DFT results

KC2N5H4O6 (P1) by rVV10 → lowest optical phonon at the zone centre (negative if imaginary) 53.46 cm⁻¹
ZnInAsTe (R3m, rhombohedral) by PET-OMat-S (machine-learned potential) → lowest optical phonon at the zone centre (negative if imaginary) 40.49 cm⁻¹
Fe5Pt4Pd (P4/mmm) by PET-OMat-S (machine-learned potential) → lowest optical phonon at the zone centre (negative if imaginary) 55.75 cm⁻¹
CsBiSTe (R3m, rhombohedral) by PBEsol → lowest optical phonon at the zone centre (negative if imaginary) 43.79 cm⁻¹
AgSn2As3 (Cc, monoclinic) by PET-OMat-S (machine-learned potential) → lowest optical phonon at the zone centre (negative if imaginary) 25.20 cm⁻¹
MnRu3 (Pmmn, orthorhombic) by PET-OMat-S (machine-learned potential) → lowest optical phonon at the zone centre (negative if imaginary) 132.1 cm⁻¹
SrHfPt (P4/nmm) by SevenNet-0 (machine-learned potential) (remark: doubtful: it relaxed to a cell whose proportions differ from the given one's by over 8%) → lowest optical phonon at the zone centre (negative if imaginary) 46.11 cm⁻¹
NbPtPd4 (Cmmm) by PET-OMat-S (machine-learned potential) → lowest optical phonon at the zone centre (negative if imaginary) 97.40 cm⁻¹
Ca2TeCl2 (P-3m1) by vdW-DF3-opt2 → lowest optical phonon at the zone centre (negative if imaginary) 110.4 cm⁻¹
MgRh2Bi4 (R-3m, rhombohedral) by MACE-MPA-0 (machine-learned potential) → lowest optical phonon at the zone centre (negative if imaginary) 40.43 cm⁻¹
YBO2Se (Cmc2_1, orthorhombic) by PBEsol → lowest optical phonon at the zone centre (negative if imaginary) 74.85 cm⁻¹
BaLaNi2As2 (P-3m1) by MACE-MPA-0 (machine-learned potential) → lowest optical phonon at the zone centre (negative if imaginary) 69.95 cm⁻¹